When Ba₂CdAsP (Cmc2₁) is calculated with Boltzmann equation in r2SCAN+rVV10, the off-diagonal share of the lattice thermal conductivity at 300 K from r2SCAN Boltzmann transport is 5.20 %, the κL anisotropy (max/min) at 300 K from the r²SCAN phonon BTE is 2.08, the lowest directional κL at 300 K (r2SCAN, phonon BTE) is 1.16 W/mK, the mean ratio of phonon line width to phonon frequency at 300 K (DFT-BTE, r2SCAN) is 2.14 % and the r2SCAN BTE lattice thermal conductivity at 300 K, averaged over x, y and z is 1.75 W/mK.

We ran DFT (r2SCAN) on NaPd3Pb5 (P6/mmm) and found that its mass density is 9.90 g/cm^3, its energy above the convex hull of competing phases is 76 meV atom⁻¹, its E_coh per atom is 3.26 eV per atom and its Fermi-level density of states is 0.51 per eV per atom.

We ran r2SCAN+rVV10 on PtSnO₃ (R3̄) and found that its E_f is -0.93 eV per atom.

When K9Na3HgBe5F24 (R3) is calculated with DFT (r2SCAN), the atomic volume is 14.5 A^3/atom.

We ran hybrid DFT (HSE06) on SrWON2 (P31) and found that its calculated bandgap is 1.83 eV.

We ran DFT (r2SCAN) on MgSi₁₀C₁₀(112̄0) surface (R3m) and found that its work function Φ is 5.15 eV.

We ran r2SCAN+D4 on La₂HPO₂ (Imm2) and found that its mass density is 5.42 g/cm^3 and its energy above the convex hull of competing phases is 23 meV atom⁻¹.

When Li₂Sn₂Te₃ (R3̄m) is calculated with r2SCAN+rVV10, the E_f is -0.62 eV per atom.

We ran strained cells' stresses (r2SCAN+rVV10) on Sn₂As₃P (Cm) (temperature: 900, bands: hse06, carriers: holes, doping: 19) and found that its longitudinal elastic stiffness given to AMSET is 64 GPa.

We ran r2SCAN+rVV10 on CuAgAsP3 (P21) and found that its magnetic moment is 0.00 Bohr magnetons per atom.

We ran DFT (PBEsol) on Os₈Al₄Ge₃Si₆ (Cc) and found that its calculated bandgap is 0.67 eV.

We ran DFT (r2SCAN) on Sc7Ti2TaN10 (C2/m) and found that its lowest of the three principal plasma energies is 4.35 eV, its intermediate-to-maximum principal plasma frequency ratio is 0.96, its solar absorptance of a flat surface is 48 %, its visible light transmittance of a film 200 nm thick is 4 %, its localized surface plasmon resonance quality factor −ε1/ε2 at 555 nm is 0.00 and its reflectivity R(λ = 555 nm) is 11 %.

When Sc₄In₂O₉ (P3̄c1) is calculated with hybrid DFT (HSE06), the calculated bandgap is 5.00 eV.

We ran DFT (r2SCAN) on NaGaTe₂ (Cmc2₁) and found that its maximum thickness-mode coupling k_t² for longitudinal bulk acoustic waves is 3.8 %, its maximum longitudinal piezoelectric strain coefficient is 17.8 pC/N, its maximum longitudinal piezoelectric stress coefficient is 0.31 C/m², its largest transverse piezoelectric stress coefficient e31,f of a film clamped in plane is 0.32 C/m², its g33,max is 198.0 mV m/N and its highest thin-film figure of merit for energy harvesting (e31,f²/ε) is 1.2 GPa.

When RbPrCdSe₃ (Cmcm) is calculated with r2SCAN+rVV10, the maximum phonon frequency ω_max at the Gamma point (no NAC) is 204 1/cm, the ν (strongest Raman line) is 179 1/cm, the Raman scattering efficiency of the strongest peak above 50 cm⁻¹ is 464.0 10⁻⁹ per cm and steradian, the integrated intensity of the strongest Raman mode normalized to the total spectral area is 43 % and the combined scattering efficiency of all Raman peaks above 50 cm⁻¹ (longitudinal optical phonons omitted) is 1069.9 10⁻⁹ per cm and steradian.

When γ′-vanadium pentoxide is calculated with r2SCAN+rVV10, the mass density is 3.29 g/cm^3, the energy above the convex hull of competing phases is 28 meV atom⁻¹ and the E_coh per atom is 5.92 eV per atom. Experimentally, V2O5 (Pmmn) has a density of 3.357 g/cm³. Experimentally, V2O5 (orthorhombic, Pmmn) has a cohesive energy of 3802 kJ/mol (atomization energy at 0 K).

When GeAs2S (Pmn21) is calculated with r2SCAN+rVV10 with independent particles and HSE06's gap, the spread of the absorption onset energy E_onset between polarisations is 0.72 eV, the ε∞ (IPA) is 12.53, the photovoltaic efficiency limit for an absorber thickness of 500 nm is 24.9 % and the absorption coefficient at 589 nm is 9.60 per μm.

When β-GaAlO₃ (temperature: 300) is calculated with hybrid DFT (HSE06), the lattice thermal conductivity (LTC) along the highest-LTC direction, HSE06-BTE, 300 K is 34.73 W/mK, the HSE06-BTE average κ_lat at 300 K with no isotope scattering is 26.03 W/mK, the HSE06-BTE ratio of four-phonon to total scattering for heat-conducting modes at T = 300 K is 3.4 %, the Λ at κ_cum/κL = 0.5 (HSE06 phonon BTE, 300 K) is 71.7 nm, the lattice thermal conductivity along the a axis at 300 K from the Boltzmann transport equation with HSE06 is 19.40 W/mK and the lattice thermal conductivity κb at 300 K from HSE06 BTE calculations is 34.73 W/mK.

When delafossite copper scandium oxide (R3̄m) (element: Cu) is calculated with harmonic phonons in HSE06 (as a correction to r2SCAN's), the HSE06 frequency of the softest zone-centre optic mode (negative when imaginary) is 140 1/cm, the maximum HSE06 phonon frequency at Γ (no NAC) is 701 1/cm, the minimum phonon frequency over cell-doubling q-points from HSE06 (negative values denote imaginary frequencies) is 53 1/cm, the HSE06 most negative phonon frequency (0 if no imaginary modes) is 0 1/cm, the phonon ω_max (HSE06) is 748 1/cm and the ⟨ωph⟩ (HSE06) is 338 1/cm.

We ran DFT (r2SCAN) on delafossite AuAlO₂ (R3̄m) and found that its absolute ratio of negative- to positive-Grüneisen mode contributions to thermal expansion at 300 K, calculated with r²SCAN is 0.00 % and its fully quasi-harmonic mean linear thermal expansivity at T = 300 K computed with r2SCAN is 7.4 ×10⁻⁶ K⁻¹.

We ran revTPSS on Ca₄Nd₂Pb₂CO (P4/mmm) and found that its E_f is -1.01 eV per atom.

When Zr₇MnCo₁₂CuSn₇ (F4̄3m) is calculated with DFT (PBEsol), the atomic volume is 15.7 A^3/atom.

We ran DFT (r2SCAN) on MnFeAl₄N₆ (R3m) and found that its mass density is 3.95 g/cm^3, its energy above the convex hull of competing phases is 57 meV atom⁻¹, its E_coh per atom is 5.40 eV per atom and its Fermi-level density of states is 0.14 per eV per atom.

When Fe₈O₉ (P1̄) is calculated with r2SCAN+U, the atomic volume is 10.5 A^3/atom.